graphite (0001), one impact of a neutral 14 eV Ar atom, incident at 45° from the normal, on a line that passes 1.42 Å from C at the top and 0.43 Å from C at the top, slab at 0 K, at the moment of the greatest force on the projectile / r²SCAN (remark: not checked against measurements; one trajectory, not a mean) / potential energy U, with U = 0 for the slab at rest and the projectile infinitely far away 4.31 eV
Si(100)-(2×1) with Cl-saturated dimers (1 Cl on each dimer Si), one impact of a neutral 50 eV Ar atom, incident at 75° from the normal, on a line that passes 1.52 Å from Cl 1.9 Å above the top and 0.90 Å from Cl 1.9 Å above the top, slab at 0 K, at the moment of the greatest force on the projectile / PBEsol on r2SCAN geometries (remark: not checked against measurements; one trajectory, not a mean) / potential energy U, with U = 0 for the slab at rest and the projectile infinitely far away 5.51 eV
pristine (1̄11) facet of m-HfO₂, one impact of a neutral 15 eV Ar atom, incident along the normal, aimed at a point 0.1 Å from the highest atom, which is O, on a line that passes 0.10 Å from O at the top and 1.82 Å from Hf 0.9 Å below the top, slab at 0 K, at the moment of the greatest force on the projectile / PBEsol on r2SCAN geometries (remark: not checked against measurements; one trajectory, not a mean) / potential energy U, with U = 0 for the slab at rest and the projectile infinitely far away 6.18 eV
clean Pt(111), one impact of a neutral 4 eV Xe atom, incident at 45° from the normal, on a line that passes 1.53 Å from Pt at the top and 1.54 Å from Pt at the top, slab at 0 K, at the moment of the greatest force on the projectile / r2SCAN+rVV10 on r2SCAN geometries (remark: not checked against measurements; one trajectory, not a mean) / potential energy U, with U = 0 for the slab at rest and the projectile infinitely far away 1.25 eV
NH₂- and NH-containing a-Si₃N₄ in a rearranged atomic configuration, one impact of a neutral 15 eV Ar atom, incident along the normal, on a line that passes 1.12 Å from N 4.2 Å below the top and 0.41 Å from Si 5.2 Å below the top, slab at 0 K, at the moment of the greatest force on the projectile / r²SCAN (remark: not checked against measurements; one trajectory, not a mean; a learned potential made the glass) / potential energy U, with U = 0 for the slab at rest and the projectile infinitely far away 5.50 eV
rearranged form of amorphous SiO2 with F, one impact of a neutral 5 eV F atom, incident along the normal, aimed at a point 0.1 Å from the highest Si atom, on a line that passes 0.89 Å from F 0.8 Å above the top and 0.10 Å from Si 0.4 Å below the top, slab at 0 K, at the moment of the greatest force on the projectile / RPBE on r2SCAN geometries (remark: not checked against measurements; one trajectory, not a mean; a learned potential made the glass) / potential energy U, with U = 0 for the slab at rest and the projectile infinitely far away 1.78 eV
clean W(100), one impact of a neutral 15 eV He atom, incident along the normal, on a line that passes 1.29 Å from W at the top and 1.64 Å from W at the top, slab at 0 K, at the moment of the greatest force on the projectile / r2SCAN+rVV10 on r2SCAN geometries (remark: not checked against measurements; one trajectory, not a mean) / potential energy U, with U = 0 for the slab at rest and the projectile infinitely far away 11.47 eV
clean Mo(110), one impact of a neutral 15 eV Ar atom, incident along the normal, aimed at a point 0.1 Å from the middle of the widest gap between the top atoms, on a line that passes 1.56 Å from Mo at the top and 1.72 Å from Mo at the top, slab at 0 K, at the moment of the greatest force on the projectile / RPBE on r2SCAN geometries (remark: not checked against measurements; one trajectory, not a mean) / potential energy U, with U = 0 for the slab at rest and the projectile infinitely far away 11.12 eV
clean Cu(111), one impact of a neutral 15 eV Ar atom, incident along the normal, on a line that passes 0.71 Å from Cu at the top and 1.90 Å from Cu at the top, slab at 0 K, at the moment of the greatest force on the projectile / r2SCAN+rVV10 on r2SCAN geometries (remark: not checked against measurements; one trajectory, not a mean) / potential energy U, with U = 0 for the slab at rest and the projectile infinitely far away 8.72 eV
monolayer of MoS2, one impact of a neutral 15 eV Ar atom, incident along the normal, on a line that passes 1.44 Å from S at the top and 1.89 Å from S at the top, slab at 0 K, at the moment of the greatest force on the projectile / RPBE on r2SCAN geometries (remark: not checked against measurements; one trajectory, not a mean) / potential energy U, with U = 0 for the slab at rest and the projectile infinitely far away 8.08 eV